{"formula": "Ta2O5 (amorphous, 4.7 surface OH per nm²)", "case": "Ti atom (in Cl3Ti; bonded to 3 Cl, and to 3 O of the surface) of the adsorbed product of the step O-H* + TiCl4 → O-TiCl3* + HCl, coverage 0.79 per nm²", "xc": "r2SCAN+rVV10", "remark": "one small patch, and a learned potential made the glass; the surface is metastable, as it has a lower form; the product may have lower forms", "shortest Ti–Cl bond length [angstrom]": 2.22, "Ti-Cl bond length (max) [angstrom]": 2.29, "minimum adsorbate–substrate bond length d(Ti–O) [angstrom]": 1.96, "length of the longest bond from titanium to surface oxygen [angstrom]": 2.32, "height above the topmost non-hydrogen atom of the adsorbate-free surface [angstrom]": -0.4}